Simulation summary

crystal, symmetry, case, functional, remark, result, observed
Hf2ZrCo3, P4/mmm, -, HSE06, doubtful, largest atomic spin magnetic moment 1.630 μ_B, -
TiAl7, "P2/m, No. 10", -, HISS, -, DOS within ~0.4 eV of EF 0.356 states/eV per atom, -
Pt3Se4, "R-3m, No. 166", "neutral C interstitial defect, supercell size: 28 atoms", r2SCAN+rVV10, -, largest atomic shift in the host crystal 0.926 angstrom, -
Fe3Pt4PdNi4, "Pm, No. 6", "neutral Ni vacancy defect (next to 4 Fe, 4 Ni, 2 Pd and 2 Pt), 24-atom host supercell, chemical potentials taken from the elemental phases", MS1, doubtful: it includes the strain energy of another functional's geometry, E_f 1.63 eV, -
CaIrPtSi2, P4/nmm, "(100) surface, 4.1 Å film", r2SCAN, -, avg. NN distance rNN 2.493 angstrom; slab thickness between the outermost nuclei 2.099 angstrom; separation of the closest pair of atoms 2.314 angstrom, -
IrCo7, R-3m, "(11-20) surface, 3.8 Å film", PBEsol, -, WF 4.56 eV, -
La3CuO6, "P2/m, No. 10", -, r2SCAN+D3(BJ)-ATM, -, reciprocal of the direction-averaged inverse hole effective mass 2.563 m₀, -
gallium sesquitelluride, "I41md, No. 109", "substitutional As impurity at the Te site (2-fold site), 1 out of 18", SOGGA, -, computed electronic gap between occupied and empty levels 0.000 eV, -
Ti4C2SSe, "P-6m2, No. 187", -, LDA, -, DOS within ~0.2 eV of EF 0.286 states/eV per atom, -
FeRh4Si2, R-3m, "(0001) surface, 19.9 Å film", PBEsol+DMFT, -, largest long-lived d-shell local moment in the paramagnetic state 2.845 μ_B; largest instantaneous d-shell moment m_inst 3.002 μ_B, -
Co4Ga3Ge(1 1 0) surface, "P4/mmm, No. 123", 8.0 Å thick, r2SCAN, doubtful, WF 4.64 eV, -
TiV2, -, "(110)-oriented slab, about 9 Å thick, with zirconium in place of the outermost titanium", r2SCAN, -, WF 4.26 eV, -
Ta2WVS8, P-6m2, -, r2SCAN, -, spin polarisation in the vicinity of the Fermi level -15.59 %; largest atomic spin magnetic moment 1.004 μ_B, -
KBaHgSb, F-43m, -, r2SCAN, -, ΔHf -0.82 eV atom⁻¹, -
strontium tetraborate, "Pmn21, No. 31", "substitutional F impurity at the O site (site 3 of 4), 1 out of 28", MS0, doubtful: it includes the strain energy of another functional's geometry, substitution energy 4.18 eV, -
cadmium iron oxide, "I41/amd, No. 141", "neutral O self-interstitial, supercell size: 28 atoms", HSE06, -, computed largest Eg near the Fermi energy 2.862 eV; computed electronic gap between occupied and empty levels 2.862 eV; total magnetization of the cell 0.000 μ_B; largest atomic spin magnetic moment 4.186 μ_B, CdFe2O4 (Fd-3m): band gap = 2.3 eV (n-type)
MgAu7Al2, "I4/mmm, No. 139", -, HSEsol, -, DOS within ~0.2 eV of EF 0.251 states/eV per atom, -
TaNbGe4, C2/m, -, PBEsol, without LO-TO splitting, top zone-centre optical mode 232 cm^-1, -
La2RuPt3As4, "P-4m2, No. 115", "neutral As vacancy defect (site 2 of 3), 30-atom host supercell, chemical potentials taken from the elemental phases", rev-vdW-DF2, doubtful: it includes the strain energy of another functional's geometry, E_f 0.86 eV, -
VIr3, "Pm-3m, No. 221", "substitutional Ru impurity at the Ir site, 1 out of 24", r2SCAN, -, lattice constant a 3.808 angstrom; average bond length at the dopant site (12 nearest neighbors) 2.683 angstrom; volume change per atom -0.118 %, -
MnTi3C2As2, "P3m1, No. 156", "substitutional B impurity at the C site (next to 3 Mn and 3 Ti), 1 out of 8", PBEsol+DMFT, -, largest long-lived d-shell local moment in the paramagnetic state 1.844 μ_B; largest instantaneous d-shell moment m_inst 2.538 μ_B, -
CeAl2Ge2(11-20) surface, "P-3m1, No. 164", 8.5 Å thick, r2SCAN, doubtful: it includes the strain energy of another functional's geometry, surface formation energy 0.96 J m⁻², -
BaAg2InSe4, I-42m, -, PET-MAD-S 1.6 (machine-learned potential), -, bulk elastic modulus 44 GPa, -
Ba2BO3Br, "P-3m1, No. 164", "substitutional Ge impurity at the B site, 1 out of 6", GW (G0W0 from r2SCAN), -, computed electronic gap between occupied and empty levels 2.695 eV, -